{"compound": "ZnTe (F-43m) with Al on 3.12% of the Zn sites (5.6×10²⁰ cm⁻³)", "system": "periodic array of neutral dopants, at the undoped r2SCAN+rVV10 lattice, no spin-orbit coupling", "method": "TASK on r2SCAN geometries", "remark": "not checked against measurements", "Fermi energy referenced to the CBM (RBA, dopant-free host, same electron density) [eV]": 0.473, "D(EF) for rigid bands of the pure host at matched electron density [per eV per cm³]": 3.8e+21}
{"compound": "interstitial O near the SiO2/Si(110) interface", "system": "1.2 Å into the Si from interface 2, bonded to 2 Si at charge 0, bonded to 2 Si at charge -2", "method": "hybrid DFT (HSE06)", "remark": "one site in one model; its rebonding leaves an atom further out short of a bond", "net spin moment of the cell at charge -2 [Bohr magnetons]": 0.00, "length of the shortest bond formed by the O atom, with Si, charge state -2 [angstrom]": 1.701, "atomic charge of O in the intrinsic atomic orbital basis, charge state -2 [e]": -0.96}
{"compound": "theta-Al2O3", "space_group": "C2/m", "system": "interstitial H next to interstitial H, charge -1, spin 1/2, about C1 symmetry, nucleus: O with 1 H at 1.50 Å and 3 Al at 1.84 to 1.92 Å, 1.5 Å from the atom with the most spin", "method": "PBEsol on HSE06 geometries", "remark": "this charge is never the stable one", "¹⁷O Fermi contact term [MHz]": -117, "¹⁷O anisotropic HFCC A_aniso (A∥ = A_iso + 2A_aniso) [MHz]": -34.3, "¹⁷O quadrupole coupling constant [MHz]": -1.04, "net spin within the atom's Voronoi cell [electrons]": 0.211}
{"compound": "Ta(CH3O)5/AlCl3/H2 thermal ALD of Al3Ta (dosed in that order) on Al-terminated Al3Ta(110)", "system": "doses: 10 Pa for 2 s then 100 Pa for 10 s then 100 Pa for 10 s, with 5 s purges", "method": "a mean-field microkinetic model on optB88-vdW//rev-vdW-DF2 (worse than guessing on published processes)", "remark": "this model missed its lab check; the model has no sink for the precursor's carbon, so any that stays limits growth; saturation is unsure, as dense layers rebuild the surface; no growth of Al3Ta, with solid TaC favoured; that may be false, as this functional puts deposition too far uphill", "net GPC (Al, 200 °C) [atoms/nm²]": 0.00, "net GPC (Ta, 200 °C) [atoms/nm²]": 0.015}
{"compound": "N2H4 adsorbed on Mo(321) in the presence of 1.2 preadsorbed ethylbenzene molecules per nm²", "system": "1.67 nm² cell, PhEt: ethylbenzene", "method": "optB88-vdW//rev-vdW-DF2", "remark": "the same calculation in rev-vdW-DF2 missed its lab check on clean surfaces; the clean surface's cell may differ in width", "E_ads − E_ads(clean surface), positive if weaker [eV]": 0.12}
{"compound": "Zn on Si's site near the interface of amorphous SiO2 on amorphous InGaZnO4 (model 2)", "system": "1.6 Å into the amorphous SiO2 from interface 2, at a site bonded to 4 O", "method": "hybrid DFT (HSE06)", "remark": "one site in one model; shallow levels aren't counted; includes a wider rearrangement of the stack", "stable charge state at the VBM of amorphous InGaZnO4 [e]": 2, "defect charge state with the Fermi level at the conduction band edge of amorphous InGaZnO4 [e]": -2}
{"compound": "Si0.5Ge0.5(100)-(2×1), with one H on each dimer atom, then modified (H replaced by F: 4.9 per nm²)", "system": "recoil ejection of Ge from the surface, kick along the outward normal to the Ge atom, which has 2 Ge-Si and 1 Ge-Ge bonds to the surface and lies 2.62 Å below the highest atom, 1.22 nm² cell at 0 K", "method": "r2SCAN+rVV10 on r2SCAN geometries", "remark": "not checked against measurements", "rigid dissociation energy for loss of neutral Ge (no atoms relaxed) [eV]": 5.85}
{"compound": "bare monoclinic WO3(001)", "system": "band of the Mo-Cl stretch of Cl bonded to Mo (mixed with the W-O stretch of O bonded to Mo and W; one mode per cell) at the reacting site after the step MoO2Cl2 → MoO2Cl* + Cl*, 1.1 nm² cell", "method": "DFT (PBEsol)", "remark": "not checked against measurements; the product may have lower forms; rough, from few k-points", "integrated IR absorption intensity per cell, summed over both in-plane polarisations [km/mol]": 35}
{"compound": "HfO2 (polar orthorhombic Pca2₁) doped with Sc on 6.25% of the cation sublattice and charge-balanced by vacancies on 1.56% of O sites", "system": "clamped to the polar phase's (111) plane at -3% biaxial strain, in its own lowest orientation, one quasi-random Hf30Sc2O63 cell", "method": "r2SCAN+rVV10", "remark": "not checked against measurements", "minimum pseudocubic lattice parameter [angstrom]": 4.973, "intermediate pseudocubic lattice parameter [angstrom]": 5.007, "longest pseudocubic lattice constant [angstrom]": 5.154}
{"compound": "bare rhodium (111) substrate", "system": "band of the symmetric Mo-O stretch of O bonded to Mo and Rh (one mode per cell) at the reacting site before the step MoO2Cl* → MoO2* + Cl* (earlier: MoO2Cl2 dissociates at its bond to Cl), 1.0 nm² cell", "method": "DFT (PBEsol)", "mean length of the bonds involved in the stretch [angstrom]": 1.765}
{"compound": "MgAl2O4", "space_group": "Fd-3m", "system": "spinel structure, in tension along [100], other stresses relaxed", "method": "DFT (r2SCAN)", "remark": "past the first instability in r2SCAN", "d_min(Al–O) at peak stress (neighbor pairs of the unstrained lattice) [angstrom]": 1.85, "maximum Al–O bond length at peak stress (bonds as defined in the unstrained crystal) [angstrom]": 2.32, "d_min(Mg–O) at peak stress (neighbor pairs of the unstrained lattice) [angstrom]": 2.02, "maximum Mg–O bond length at peak stress (bonds as defined in the unstrained crystal) [angstrom]": 2.02}
{"compound": "zinc-blende boron phosphide", "system": "N interstitial defect, charge -1, no free-carrier scattering, 1e20 defects/cm³", "method": "HSE06 (partly with r2SCAN force constants) + T-matrix and Boltzmann transport", "remark": "the same calculation in r2SCAN missed its lab check on dopants that give free carriers; may not be converged in the phonon mesh; from a small supercell, whose images affect the defect strongly; rough, as an atom is too loosely held to be harmonic", "suppression of the phonon thermal conductivity at 300 K [%]": 48, "thermal resistivity increment ΔW (300 K) [m K/kW]": 1.7}
{"compound": "the gas-phase protolysis BBr2OH + H2O → BBr(OH)2 + HBr", "method": "transition-state theory with Eckart tunneling on r2SCAN-D4//ωB97X-D3(BJ)", "remark": "the same calculation in ωB97M-V missed its lab check on rates", "decadic logarithm of the reaction rate constant in cm³ per molecule per second at 100 °C in the high-pressure limit": -16.2, "decadic logarithm of the reaction rate constant in cm³ per molecule per second at 200 °C in the high-pressure limit": -15.7, "decadic logarithm of the reaction rate constant in cm³ per molecule per second at 300 °C in the high-pressure limit": -15.3, "decadic logarithm of the reaction rate constant in cm³ per molecule per second at 400 °C in the high-pressure limit": -15.0}
{"compound": "amorphous Ga-Zn-O with Ga:Zn = 1:5", "system": "Zn atom (bonded to 4 O and 1 H; to 4 O without the defect; 1.78 Å from the defect) at interstitial H (charge -1; as H on metal; nearest metals Zn at 1.8 Å, Zn at 1.8 Å, Zn at 2.6 Å, Zn at 2.8 Å and Zn at 2.8 Å)", "method": "LAK on r2SCAN geometries", "remark": "such values missed their lab check; a learned potential made the glass; usually not the lowest form at this charge", "⁶⁷Zn quadrupolar coupling constant C_Q [MHz]": 18.4}
{"compound": "Mo–O bond cleavage in MoO2(OH)-OMoO2OH (a cluster model of MoO3) by HF2⁻ in aqueous solution", "system": "2 further explicit waters, etchant at 1 mol/L, an alternative to the lowest path found, a path on which the metal first binds the new group", "method": "PBE0-D3(BJ)/SMD//B3LYP-D4", "remark": "this method missed its lab check; the metal has fewer neighbors than in many solids, so may react far more easily than its film; the metal may hold too few waters; ωB97M-V's barriers on metals are below measured ones; forms with a further bridge, which can be much lower, were left out", "ΔG‡(25 °C, largest rise from reactants or any earlier minimum) [kJ/mol]": 27.9}
{"compound": "reaction Al(EtCp)(CH3)* → Al(EtCp)* + CH3* on Al-terminated Ni2Al3(10-11)", "method": "rev-vdW-DF2", "remark": "the barrier may be too low, as DFT didn't follow the whole path", "transition-state Al–C bond length for the bond being broken [angstrom]": 2.61, "absolute value of the transition-state imaginary frequency, frozen slab [cm^-1]": 57, "net adsorbate charge at the transition state from Bader analysis [e]": -0.82, "zero-point energy contribution to the forward activation barrier [eV]": 0.05}
{"compound": "titania", "space_group": "I41/amd, tetragonal", "system": "anatase structure, in shear on (001) along [010], other stresses relaxed", "method": "DFT (r2SCAN)", "remark": "past the first instability in r2SCAN", "Ti-O bond length (most elongated bond of this type) under a shear strain of 21% [angstrom]": 2.190, "Ti-O bond length (most elongated bond of this type) under a shear strain of 24.5% [angstrom]": 2.265, "Ti-O bond length (most elongated bond of this type) under a shear strain of 26.2% [angstrom]": 2.316, "Ti-O bond length (most elongated bond of this type) under a shear strain of 28% [angstrom]": 2.388}
{"compound": "zirconium diboride", "space_group": "P6/mmm, hexagonal", "system": "Ir solute, rich limits set by the pure elements or spontaneous vacancies, ignoring other compounds", "method": "optB86b-vdW on r2SCAN geometries", "remark": "not checked against measurements; may not be converged with the cell's size; this route is in doubt", "Q_int (equilibrium, Zr-rich, from the most stable site) [eV]": 8.35, "Q_int (equilibrium, B-rich, from the most stable site) [eV]": 9.08}
{"compound": "AlH(N(CH3)2)2/RuAl(110) (Al/Ru-terminated)", "method": "detailed balance with unit sticking on r2SCAN+rVV10//rev-vdW-DF2", "remark": "the same calculation in rev-vdW-DF2 missed its lab check on binding energies; the slab's lower magnetic state isn't used", "log10(k_des/s⁻¹) at 200 °C": -22.3, "log10(k_des/s⁻¹) at 300 °C": -15.0, "log10(k_des/s⁻¹) at 400 °C": -9.9}
{"compound": "B absorbed interstitially just under the (100) surface of W", "system": "1.2 B atoms/nm², most stable site 2.15 to 4.3 Å deep", "method": "RPBE on rescaled rev-vdW-DF2 geometries", "remark": "the same calculation in rev-vdW-DF2 missed its lab check on pure metals", "formation energy of absorbed B from gas-phase BH3 with 3/2 H2(g) as by-product (negative means exothermic) [eV]": 0.92, "E_rel with respect to B_ads [eV]": 3.16}
{"compound": "adsorbate-free Au(111) surface", "system": "ordered monolayer of the alcohol C10H5F17O (R-OH → RO* + ½ H2, R = 1H,1H,2H,2H-perfluorodecyl), 3.43 molecules per nm², 1 per cell", "method": "rev-vdW-DF2", "remark": "this kind of calculation missed its lab check; without the herringbone reconstruction", "adlayer thickness from the outermost atom of the uncoated surface to that of the adsorbates, disregarding hydrogen [angstrom]": 13.2}
{"compound": "Cd-doped InAlP2 (P-4m2, 1.4×10²¹ cm⁻³, 12.5% of In sites substituted)", "system": "ordered alloy, periodic array of neutral dopants, at the undoped r2SCAN lattice, no spin-orbit coupling", "method": "TASK on r2SCAN geometries", "remark": "not checked against measurements", "hole–dopant scattering potential (rms matrix element × cell volume) for states 0.78 Å⁻¹ apart and 0.21 eV from the band edge [eV Å³]": 84}
{"compound": "bixbyite In2O3 exposing an adsorbate-free (111) plane", "system": "surface In atom (bonded to 5 O, and to N of the adsorbate; 1.0 Å below the adsorbate-free surface's top heavy atom; one of 2 alike) beside intact adsorbed SiMe2(NMe2)2, coverage 0.56 per nm²", "method": "r2SCAN ΔSCF on r2SCAN+rVV10 geometries", "remark": "its lab check passed, but had no case like this", "ΔEB(In 3d5/2) relative to the substrate line [eV]": 0.11, "initial-state component of the In 3d5/2 binding energy shift with respect to the substrate line [eV]": 0.08, "final-state term of ΔEB(In 3d5/2) relative to the substrate peak [eV]": 0.03}
{"compound": "VN", "space_group": "P-6m2", "system": "Ir on V's site, rich limits set by the pure elements or spontaneous vacancies, ignoring other compounds", "method": "optB86b-vdW on r2SCAN geometries", "remark": "not checked against measurements", "heat of solution of bulk iridium at the V-rich limit [eV]": 5.05, "heat of solution of bulk iridium at the N-rich limit [eV]": 2.32}
{"compound": "HfSiO4", "space_group": "I41/amd", "system": "P on Si's site next to Si on Hf's site, in its lowest form at each charge", "method": "hybrid DFT (HSE06)", "remark": "not checked against measurements", "relaxation volume in charge state -1 with the Fermi level at the valence band maximum [Å3]": 7.6, "relaxation volume for q = -1, EF at the CBM [Å3]": 3.6, "∂E^f/∂ε_biax, (001) plane, tensile ε > 0, q = -1, EF = VBM [meV/%]": -166, "dE_f/dε for uniaxial stress ∥ [100] (ε > 0 in tension, q = -1, EF = E_VBM, min. over orientations) [meV/%]": -83, "formation energy change per unit tensile strain under [100] uniaxial stress, highest value over orientations, q = -1, EF at the valence band maximum [meV/%]": -75}
{"compound": "W in place of one N atom 2.1 Å below the TiN(100) surface", "system": "W relaxes off the site", "method": "rev-vdW-DF2", "remark": "run without spin, though it may be magnetic; metastable, as a structure with a displaced host atom lies over 1 eV lower", "signed vertical distance of W above the clean slab's top atoms [angstrom]": -2.52, "off-center displacement of W [angstrom]": 0.82, "minimum W–Ti interatomic distance [angstrom]": 2.23, "minimum W–N interatomic distance [angstrom]": 2.32, "net charge on tungsten (Bader partitioning) [e]": -0.48, "largest atomic displacement in the host lattice [angstrom]": 0.55}
{"compound": "Mo3Si", "space_group": "Pm-3n", "system": "Pd migration by the vacancy mechanism, on Mo's site, paired with a vacancy of Mo, rich limits set by the pure elements or spontaneous vacancies, ignoring other compounds", "method": "optB86b-vdW on r2SCAN geometries", "remark": "the same calculation in r2SCAN missed its lab check; an upper bound; diffusion in real samples may be far faster", "Ea for diffusion, equilibrium cv, Mo-rich [eV]": 3.96, "Ea for diffusion, equilibrium cv, Si-rich [eV]": 3.55}
{"compound": "amorphous In-Ga-O with In:Ga = 1:1", "system": "In atom (with a share of the trapped electrons; neighbours O at 2.09, 2.22, 2.30 and 2.34 Å; nearest metal In at 2.80 Å; 4.23 Å from the defect) at interstitial H (charge -1; as a hydroxyl; nearest metals In at 2.5 Å, In at 2.5 Å, In at 2.6 Å, In at 2.8 Å and Ga at 3.0 Å)", "method": "DFT (r2SCAN)", "remark": "not checked against measurements; a learned potential made the glass; metals trap two of the electrons, and in HSE06 such forms are almost never as stable as charge +1; includes a lasting rearrangement of the glass; without the cell's charged background, about 0.2 eV higher per unit of positive charge; with the core hole its sign may differ", "In 1s XPS binding energy shift (initial-state approximation) referenced to the mean of all In sites in the defect-free film [eV]": 0.52, "In 1s binding energy shift without final-state effects, relative to the same atom in the absence of the defect [eV]": 0.36}
{"compound": "monoclinic hafnia", "space_group": "P21/c, monoclinic", "system": "Sc-Sc pair (Sc_Hf–Sc_Hf), charge 0, atom: O with 1 O at 1.49 Å, 1 Sc at 2.10 Å and 1 Hf at 2.23 Å, 2.1 Å from the defect", "method": "HSE06 ΔSCF on r2SCAN geometries", "remark": "such values missed their lab check", "O 1s core-level shift relative to the same site in the perfect crystal [eV]": 2.64, "O 1s BE shift referenced to the mean over O sites in the pristine host [eV]": 2.38}
{"compound": "bare Ti(0001)", "system": "ordered monolayer of the amine C18H39N (R-NH2 → RNH2*, R = octadecyl)", "method": "rev-vdW-DF2", "remark": "not checked against measurements; r2SCAN+rVV10's magnetism here may be an artefact; a small difference, which magnifies errors; at one density or more, without spin, though the layer may be magnetic", "reaction energy ΔEr per molecule inserted into the monolayer (from 3.85 to 4.49 molecules/nm², negative if downhill) [eV]": -2.2, "reaction energy ΔEr per molecule inserted into the monolayer (from 4.49 to 5.39 molecules/nm², negative if downhill) [eV]": -1.9}
{"compound": "BPSG dielectric containing three boron and two phosphorus atoms per 14 silicon atoms (represented by Si28B6P4O75)", "system": "reaction P-O + HBr → P-Br + H-O of one molecule with one P-O bond, at one 1.56 Å bond picked for a low transition state, with the attacked P bonded to 4 O, and the leaving O to 1 B and 1 P at an angle of 110° to the bond", "method": "r2SCAN+rVV10", "remark": "this method missed its lab check on reaction energies; the glass is a bond-switching model; other bonds change too; includes a lasting rearrangement of the glass", "net reaction energy E_rxn (reference: molecule in vacuum and empty glass matrix, negative values favorable) [eV]": 0.52}
{"compound": "bilayer of WSiGeN4 (N-Si-N-W-N-Ge-N from the bottom) on WSi2N4 in AbBcBbA BaAcAaB stacking", "system": "sites lettered from the bottom, anions in capitals, strained to a common lattice", "method": "HSE06-D3(BJ) on r2SCAN+rVV10 geometries", "remark": "not checked against measurements", "electrostatic potential jump from the vacuum below to the vacuum above [mV]": -558.4}